Computed values

[GGA-PBE] L12 ZnPt3 (111), 9.1 Å film: surface energy σ = 1.38 J m-2
[GGA-PBEsol] rhombohedral Ti8C5 (R-3m), Ti_{i} (q = 0) defect, 26-atom cell, C-rich: defect formation energy = 6.25 eV
[GGA-PBE] SOD-MgO: calculated E_gap = 2.92 eV [measured: MgO (phase not stated): band gap 7.8 eV (bulk value, approximate)]
[GGA-PBEsol] orthorhombic Pd2Pt4Ge3 (Amm2) (remark: doubtful: it includes the strain energy of another functional's geometry): excess enthalpy over a mechanical mixture of P-62m Pd2Ge and P-62m Pt2Ge = 2.273 meV per atom